Simulation summary

Crystal  Case  Theory  Remark  Free-surface segregation energy from an interstitial site in bulk Cu (negative if bound) (solute at its most stable site on either fracture surface) [eV]
C at the Σ13 (320)[001] symmetric tilt grain boundary in fcc Cu  one solute atom per 0.69 nm²  r2SCAN meta-GGA  not checked against measurements  -0.74